Simulation summary

| Compound | Symmetry | System | Functional | Remark | E_f [eV] |
|---|---|---|---|---|---|
| Cs₂KCdF₆ | C2/m | neutral Cdᵢ defect, supercell size: 30 atoms, reference: pure elements | DFT (LDA) | doubtful: it includes the strain energy of another functional's geometry | -3.91 |
| LuTaN₂O | Pmc2₁ | neutral Va_N defect (site 2 of 3), supercell size: 40 atoms, reference: pure elements | DFT-PBEsol | - | 3.37 |
| Ag₄CuIn₃ | P3m1 | neutral Va_Ag defect (site 3 of 4), supercell size: 32 atoms, reference: pure elements | DFT-r2SCAN | doubtful: the cells may differ in a second way, such as a distortion that only some of them made, so their differences needn't come from the stated change | 0.60 |
| Ag₂CoSn₃Se₈ | R3̄m | neutral Se_Ag defect, supercell size: 28 atoms, reference: pure elements | DFT-PBEsol | - | 0.37 |
| TaRh₇ | Fm3̄m | neutral Ta_Rh defect (next to 12 Rh), Rh-rich environment, 32 atoms per supercell | r2SCAN+D3(BJ)-ATM | - | -0.01 |
| TiSiGe | Fdd2 | neutral Ti vacancy, 36-atom cell, from the pure elements | DFT (LDA) | doubtful: it includes the strain energy of another functional's geometry | 3.87 |
| W₂SSe₃ | Pmm2 | neutral Va_W defect (site 3 of 4), supercell size: 24 atoms, reference: pure elements | r2SCAN+rVV10 | - | 5.57 |
| Au₅Ag₂In₆Sb₂ | P1 | neutral Va_Au defect (site 4 of 5), supercell size: 30 atoms, reference: pure elements | DFT-r2SCAN | doubtful: it includes the strain energy of another functional's geometry | 0.68 |
| MnNi₂Al₄ | R3̄m | neutral Va_Ni defect, supercell size: 28 atoms, reference: pure elements | MS-PBEl | doubtful: it includes the strain energy of another functional's geometry | 2.23 |
| Ti₄NbCN₄ | I4/mmm | neutral Va_Ti defect (next to 6 N), supercell size: 50 atoms, reference: pure elements | DFT-r2SCAN | - | 3.01 |
| NbPd6Cu | P4/mmm | neutral Cu-on-Pd antisite (next to 4 Cu and 8 Pd), 32-atom cell, from the pure elements | DFT-HSE06 | doubtful: it includes the strain energy of another functional's geometry | -0.08 |
| Ga₈As₃Sb₅ | Amm2 | neutral Ga_As defect (site 2 of 2), supercell size: 32 atoms, reference: pure elements | DFT (LDA) | doubtful: it includes the strain energy of another functional's geometry | 1.35 |
| tetragonal ordered Rb₀.₅K₀.₅MgBi | P4mm | neutral K antisite on the Rb site, 24-atom cell, chemical potentials of the pure elements | DFT-PBEsol | - | -0.01 |
| TaW3S7Te | P3m1 | neutral S vacancy (site 7 of 7), 36-atom cell, from the pure elements | BEEF-vdW | doubtful: it includes the strain energy of another functional's geometry | 2.77 |
| Sc₂Pd₅Al | Pbam | neutral Va_Pd defect (next to 2 Al, 6 Pd and 4 Sc), supercell size: 32 atoms, reference: pure elements | PET-MAD-S 1.6 (machine-learned potential) | - | 1.92 |
| TiMoSi₂C₄ | P3m1 | neutral C_Si defect (site 2 of 2), supercell size: 32 atoms, reference: pure elements | DFT-HSE06 | doubtful: it includes the strain energy of another functional's geometry | 4.66 |
| Au₂InGa₂ | P6₃/mmc | neutral Va_In defect, supercell size: 30 atoms, reference: pure elements | DFT-r2SCAN | - | 1.62 |
| Ca₂PtAu | Fm3̄m | neutral Va_Pt defect, supercell size: 32 atoms, reference: pure elements | DFT-r2SCAN | - | 1.59 |
| B₅PAs₃Sb | R3m | neutral Liᵢ defect, supercell size: 40 atoms, reference: pure elements | DFT-PBEsol | - | 1.06 |
| Cd₃ZnTe₄ | Pm | neutral Va_Te defect (site 3 of 4), supercell size: 32 atoms, reference: pure elements | optB86b-vdW | doubtful: it includes the strain energy of another functional's geometry | 2.39 |
| Nb₁₃Rh₃ | Amm2 | neutral Va_Nb defect (site 5 of 7), Nb-rich environment, 32 atoms per supercell | r2SCAN+D3(BJ)-ATM | doubtful: it includes the strain energy of another functional's geometry | 3.42 |
| CsRbTeSe | P3m1 | neutral Se_Te defect, supercell size: 36 atoms, reference: pure elements | AM05 | doubtful: it includes the strain energy of another functional's geometry | -0.21 |
| CaGa₂As₂O₇ | R32 | neutral Oᵢ defect, supercell size: 36 atoms, reference: pure elements | DFT-PBEsol | - | -1.09 |
| Ge15C | P1 | neutral Ge vacancy (site 3 of 15), 32-atom cell, Ge-rich | DFT-r2SCAN | - | 2.41 |
| KGaSb₄ | Pnma | neutral Va_K defect, supercell size: 48 atoms, reference: pure elements | DFT-PBEsol | - | 1.99 |
| Na₂SiTeO₆ | R3 | neutral Va_Te defect, supercell size: 40 atoms, reference: pure elements | SevenNet-0 (machine-learned potential) | - | 11.55 |
| Y₂Zn₃Ge | Fmmm | neutral Neᵢ defect, supercell size: 36 atoms, reference: pure elements | r2SCAN+rVV10 | doubtful: it includes the strain energy of another functional's geometry | 2.66 |
| Li₂CuRhO₄ | P2/m | neutral Li_Rh defect, supercell size: 32 atoms, reference: pure elements | AM05 | doubtful: it includes the strain energy of another functional's geometry | -0.73 |
| Ca₂BiTaO₆ | R3̄ | neutral Va_O defect, supercell size: 30 atoms, reference: pure elements | LAK | doubtful: it includes the strain energy of another functional's geometry | 4.53 |
| Mg₂TaPd₉ | P4/mmm | neutral Nᵢ defect, supercell size: 24 atoms, reference: pure elements | DFT-r2SCAN | - | 1.02 |
| PtGaAl4 | Fddd | neutral Al-on-Ga antisite, 24-atom cell, from the pure elements | DFT-r2SCAN | - | 0.65 |
| ThFe₂Ge₂ | I4/mmm | neutral Va_Th defect, supercell size: 25 atoms, reference: pure elements | SevenNet-0 (machine-learned potential) | - | 3.44 |